H_i in a-Ga-Zn-O (Ga:Zn = 1:1); HSE (remark: a learned potential made the glass; not checked against measurements); standard deviation over sites of the lowest single-hop barrier (charge +1, the proton moves to another O): 0.29 eV
O vacancy decorated with two H atoms in amorphous InGaZnO4 quenched at 3 K/ps; HSE06 (relaxed in HSE06) (remark: a learned potential made the glass; not checked against measurements; in r2SCAN it would probably ionise first at some sites); standard deviation over sites of the lowest single-hop barrier (charge 0, H moves among the metals): 0.32 eV; standard deviation over sites of the lowest single-hop barrier (charge 0, from two H on metals to one H on metal and a hydroxyl): 0.43 eV; standard deviation over sites of the lowest single-hop barrier (charge 0, from two H on metals to H2): 0.16 eV
one H sitting in an O vacancy of amorphous In-Zn oxide having In:Zn = 1:2; HISS (remark: a learned potential made the glass; not checked against measurements; in r2SCAN it would probably ionise first at some sites); standard deviation over sites of the lowest single-hop barrier (charge +1, from H on metal to a hydroxyl): 0.51 eV; standard deviation over sites of the lowest single-hop barrier (charge +1, H moves among the metals): 0.78 eV
an O vacancy holding two H in amorphous In-Ga-Zn oxide (In:Ga:Zn = 1:1:4); HSE06 (relaxed in HSE06) (remark: a learned potential made the glass; not checked against measurements; a larger cell would probably lower r2SCAN's barrier at some sites); standard deviation over sites of the lowest single-hop barrier (charge 0, from two H on metals to H2): 0.32 eV
interstitial H in amorphous In-Ga-Zn oxide (In:Ga:Zn = 5:1:6); HSE (remark: a learned potential made the glass; not checked against measurements); standard deviation over sites of the lowest single-hop barrier (charge +1, the proton moves to another O): 0.27 eV
H_i in a-Ga-Zn-O (Ga:Zn = 5:1); HISS (remark: a learned potential made the glass; not checked against measurements); standard deviation over sites of the lowest single-hop barrier (charge +1, the proton moves to another O): 0.28 eV; standard deviation over sites of the lowest single-hop barrier (charge -1, H moves among the metals): 0.37 eV; standard deviation over sites of the lowest single-hop barrier (charge -1, from H on metal to a hydroxyl): 0.37 eV
interstitial H in amorphous In-Ga-Zn oxide (In:Ga:Zn = 2:1:1); DD-PBE0 (remark: a learned potential made the glass; not checked against measurements); standard deviation over sites of the lowest single-hop barrier (charge +1, the proton moves to another O): 0.28 eV
V_O-2H complex in a-InGaZnO with In:Ga:Zn = 10:1:1; DD-PBE0 (remark: a learned potential made the glass; not checked against measurements; in r2SCAN it would probably ionise first at some sites; a larger cell would probably lower r2SCAN's barrier at most sites); standard deviation over sites of the lowest single-hop barrier (charge 0, from two H on metals to one H on metal and a hydroxyl): 0.52 eV
an O vacancy holding two H in amorphous In-Zn oxide (In:Zn = 1:1); HSE (remark: a learned potential made the glass; not checked against measurements; a larger cell would probably lower r2SCAN's barrier at most sites); standard deviation over sites of the lowest single-hop barrier (charge 0, from two H on metals to H2): 0.11 eV; standard deviation over sites of the lowest single-hop barrier (charge 0, from two H on metals to one H on metal and a hydroxyl): 0.63 eV
an O vacancy holding two H in amorphous In-Ga-Zn oxide (In:Ga:Zn = 3:1:2); HSE (remark: a learned potential made the glass; not checked against measurements; in r2SCAN it would probably ionise first at some sites; a larger cell would probably lower r2SCAN's barrier at most sites); standard deviation over sites of the lowest single-hop barrier (charge 0, from two H on metals to H2): 0.18 eV
vacant O site in amorphous In–Ga oxide (In:Ga = 1:1); r²SCAN (remark: a learned potential made the glass; not checked against measurements); standard deviation over sites of the lowest single-hop barrier (charge +2, the vacancy moves): 0.28 eV
one H sitting in an O vacancy of amorphous In-Zn oxide having In:Zn = 1:3; HSE06 (relaxed in HSE06) (remark: a learned potential made the glass; not checked against measurements; only 10 of 21 sites gave a value; in r2SCAN it would probably ionise first at some sites); standard deviation over sites of the lowest single-hop barrier (charge +1, H moves among the metals): 0.57 eV
H interstitial in amorphous In-Ga-Zn-O (In:Ga:Zn = 2:2:1); HSE (remark: a learned potential made the glass; not checked against measurements; in r2SCAN it would probably ionise first at some sites); standard deviation over sites of the lowest single-hop barrier (charge -1, H moves among the metals): 0.29 eV
H interstitial in amorphous In-Ga-Zn-O (In:Ga:Zn = 2:1:3); r²SCAN (remark: a learned potential made the glass; not checked against measurements; in r2SCAN it would probably ionise first at some sites); standard deviation over sites of the lowest single-hop barrier (charge -1, H moves among the metals): 0.27 eV
H interstitial in amorphous In-Ga-Zn-O (In:Ga:Zn = 3:2:1); DD-PBE0 (remark: a learned potential made the glass; not checked against measurements; in r2SCAN it would probably ionise first at some sites); standard deviation over sites of the lowest single-hop barrier (charge -1, H moves among the metals): 0.40 eV
an O vacancy in amorphous In-Ga-Zn oxide (In:Ga:Zn = 1:1:2); DD-PBE0 (remark: a learned potential made the glass; not checked against measurements); standard deviation over sites of the lowest single-hop barrier (charge +2, the vacancy moves): 0.29 eV